Simulation summary

Task: estimate the optB88-vdW//rev-vdW-DF2 result for Rh(EtCp)(chd) adsorbed on Rh(211) precovered with 1.1 (EtCp) per nm² (1.78 nm² cell, chd: 1,3-cyclohexadiene) (remark: the same calculation in rev-vdW-DF2 missed its lab check on clean surfaces; an adsorbate's ring lies on the surface, and has nearly left its metal).
Answer: adsorption energy (negative if bound) -3.22 eV and change in adsorption energy from the clean surface (positive if weaker) 0.34 eV

Q: What does HSE06 on r2SCAN geometries give for a Zn atom (bonded to 4 O at 1.92 to 2.08 Å) in amorphous In-Ga-Zn oxide (In:Ga:Zn = 1:1:4) (defect-free, quenched sample 5) (remark: such values missed their lab check; a learned potential made the glass)?
A: The quadrupole coupling C_Q of ⁶⁷Zn is 28.1 MHz.

Q: What does HSE06 give for Mo at an interstitial site (Mo_i) in ordered GeSe0.75S0.25 (P-1) (atomically ordered alloy)?
A: The distance from the Mo atom to its nearest neighbour, S (charge +3) is 2.42 Å, the distance from the Mo atom to its nearest neighbour, S (charge +2) is 2.40 Å, the distance from the Mo atom to its nearest neighbour, Ge (charge 0) is 2.37 Å and the distance from the Mo atom to its nearest neighbour, Ge (charge -2) is 2.46 Å.

Task: estimate the HSE06 on r2SCAN geometries result for an O atom (bonded to 2 In and 1 Ga; 2.91 Å from the defect) at interstitial H (charge -1; as a hydroxyl; nearest metals Ga at 2.5 Å, Ga at 2.6 Å, In at 2.7 Å, In at 3.2 Å and Ga at 3.2 Å) in amorphous In-Ga oxide (In:Ga = 1:2) (remark: such values missed their lab check; a learned potential made the glass; metals trap two of the electrons, and in HSE06 such forms are almost never as stable as charge +1).
Answer: quadrupole coupling C_Q of ¹⁷O 6.22 MHz